{"formula": "Na4IrO4", "sg": "I4/m", "xc": "PBE", "magnetic moment [μB per atom]": 0.3}
{"formula": "SbVN2Cl2", "sg": "R3m", "case": "freestanding sheet, 1 layer thick", "xc": "vdW-DF-C09", "magnetic moment [μB per atom]": 0.0}